DFT results

formula  theory  remark  result
monolayer MoSe₂ in contact with VSe₂  r2SCAN+rVV10 with HSE06 band edges  this method failed a lab check: a barrier's change between two contacts, against spectra  Schottky barrier height for electrons 1.215 eV; Schottky barrier height for holes 0.591 eV
cubic BP (100) deposited on CaFe2O4-type SrIn₂O₄ (001)  r2SCAN+rVV10 with HSE06 band edges  -  valence band offset E_v(film) − E_v(substrate) 2.89 eV; conduction band offset E_c(film) − E_c(substrate) 1.35 eV
CuAlO₂ (01−12) with a CuZn (110) overlayer  r2SCAN+rVV10  -  vertical distance across the interface 1.82 Å
Nb(110) on Sn-ended Ti2SnC(0001) (211 MAX structure)  r2SCAN+rVV10  -  separation work 3.65 J/m²; work of adhesion W_ad (at most 2γ_metal) 3.65 J/m²; contact angle θ 62 degrees; vertical distance across the interface 2.38 Å